{"compound": "A15 V₃Si", "method": "DFT-PBE", "spin moment of V [μB]": 0.00}
{"compound": "VCl3", "space_group": "R-3", "method": "DFT (r2SCAN)", "spin moment of V [μB]": 1.73}